## SnGeTe2 (space group R3m)
DFT (r2SCAN) results
bulk modulus B: 19 GPa

## Al$_2$CO (space group Pmc2$_1$)
DFT (r2SCAN) results
V/N: 11 A^3/atom

## PtSnO4 (space group Pmn21)
DFT (r2SCAN) results
V/N: 13 A^3/atom

## Mo$_3$GeB$_4$ (space group P$\bar{6}$m2), spin-orbit: if heavy
linear response in r²SCAN results
electron-phonon coupling constant λ: 0.73

## Na3PdC2 (space group R-3m)
vdW-DF-cx results
V/N: 19 A^3/atom

## SrPbMn2Si2O9 (space group Pca21)
r²SCAN+U results
bulk modulus B: 87 GPa

## CaTiCl6 (space group R-3), temperature: 300
Boltzmann equation in PET-MAD, on a structure that the potential relaxed and DFT didn't results
average κ$_L$ at 300 K (MLIP, BTE): 1.71 W m-1 K-1
phonon thermal conductivity in the direction of highest conductivity at 300 K from Boltzmann transport calculations with an ML potential: 1.88 W m-1 K-1
min. principal κ$_L$ (300 K, BTE, MLIP): 1.63 W m-1 K-1
anisotropy factor κ$_{lat}$(max)/κ$_{lat}$(min) at T = 300 K from the BTE with MLIP force constants: 1.15
direction-averaged LTC in the isotopically pure limit at 300 K (MLP-based phonon BTE): 1.72 W m-1 K-1
MLIP-predicted mean relative line width of the phonon modes at 300 K from the Peierls-Boltzmann equation: 4.60 %

## ScZnGaGe (space group Pmmm)
DFT (r2SCAN) results
magnetic moment per atom: 0.0 μB/atom

## TiNb$_3$Te$_3$I$_5$ (space group Cm), (100) surface plane
r²SCAN+rVV10 results
surface formation energy: 0.2 J m⁻²

## ordered Hf$_{0.5}$Ti$_{0.5}$Pt$_3$ (space group P6$_3$/mmc)
DFT (r2SCAN) results
V/N: 16 A^3/atom

## ScGaTi$_2$Ta$_2$O$_{12}$ (space group Cmm2)
Meep, on r²SCAN with the gap of HSE06 results
extinction ratio of the wire-grid polariser at a wavelength of 193 nm: 33.2 dB
TM transmittance of the wire-grid polarizer at 193 nm: 26 %

## Cu$_2$CdO$_4$ (space group P4$_2$/mmc)
r²SCAN+U results
ΔE$_f$: -0.7 eV per atom